Computed values

[RPBE//rev-vdW-DF2] Cl-precovered Ru(0001) (5.9 Cl per nm²) with adsorbed SiH3, simulation cell of 1.02 nm² in the surface plane (remark: the same calculation in rev-vdW-DF2 missed its lab check on clean surfaces): formation energy (against SiH4(g) and H2(g)) = -1.02 eV, change in adsorption energy from the clean surface (positive if weaker) = 0.93 eV
[HSE06 on r²SCAN+rVV10 geometries] rock salt ZnO with Y on 8.33% of the cation sites and compensating vacancies on 4.17% of the cation sites, stress-free, one quasi-random Zn42Y4O48 cell (remark: the same calculation in r2SCAN+rVV10 missed its lab check): energy relative to the wurtzite phase = 171.4 meV per formula unit
[HSE06 ΔSCF on r²SCAN geometries] amorphous In-Zn-O with In:Zn = 1:2, In atom (with a share of the trapped electrons; neighbours O at 2.18, 2.21, 2.22 and 2.35 Å; nearest metal Zn at 2.65 Å; 1.7 Å from the defect) at an O vacancy (charge 0; the missing O was bonded to 2 In and 2 Zn; nearest metals In at 1.7 Å, Zn at 2.1 Å, Zn at 2.4 Å, In at 2.6 Å and Zn at 3.2 Å) (remark: not checked against measurements; a learned potential made the glass; it may ionize in a larger cell): core-level In 3d binding-energy shift (relative to its element's mean in the defect-free film) = -0.36 eV
[HSE06 + transition-state theory with r²SCAN prefactors] hydrogen interstitial (H_i) in a-In-Ga-Zn-O with In:Ga:Zn = 1:3:2, sample #3, 168 atoms (remark: a learned potential made the glass; the activation energy is too high, to judge by measurements): activation energy of the defect's diffusivity (charge +1, 100 to 400 °C) = 1.53 eV, log10 of the diffusivity's Arrhenius prefactor in cm²/s (charge +1, 100 to 400 °C) = -2.3
[PBE0-D3(BJ)/SMD//B3LYP-D4] the aqueous cleavage of the Ge-O bond of Ge(OH)-OGeOH (a cluster model of GeO) by H3PO4, 3 further explicit waters, etchant at 1 mol/L, associative path (remark: this method missed its lab check; counts from a minimum that may not be reached; rough, as its top isn't a saddle): Gibbs energy barrier at 25 °C (largest rise from the reactants or any minimum reached first, even off the path) = 30.8 kJ/mol, log10 of the Eyring rate per bond in s⁻¹ (25 °C, 1 mol/L of etchant) = 7.4
[r2SCAN] amorphous 10:1:1 indium-gallium-zinc oxide, O atom (bonded to 3 In and 1 Ga; 2.98 Å from the defect) at interstitial H (charge +1; as a hydroxyl; nearest metals In at 2.4 Å, In at 2.6 Å, In at 2.7 Å, In at 2.8 Å and In at 3.1 Å) (remark: such values missed their lab check; a learned potential made the glass): quadrupole coupling C_Q of ¹⁷O = -2.72 MHz, field-gradient asymmetry η = 0.76
[rev-vdW-DF2] MoI4 adsorbed on a silicon-terminated Mo3Si(110) slab precovered with 7.4 chlorine atoms per nm², simulation cell of 1.35 nm² in the surface plane (remark: this method missed its lab check on clean surfaces; the layer rearranges into a higher form than its reference, and a lower one may exist): adsorption energy (negative if bound) = -1.12 eV
[optB88-vdW on rev-vdW-DF2 geometries] pristine m-HfO2(001), ordered monolayer of the thiol C6HF5S (R-SH → RS* + H*, R = pentafluorophenyl, H* on a surface anion), molecules packed at 1.9 per nm², 1 to a cell (remark: this kind of calculation missed its lab check; such changes were mostly too negative; the surface may rebuild to a lower form; the reference surface relaxed to a lower form): change in work function on coating (the step in the vacuum level, with no band bending) = 0.44 eV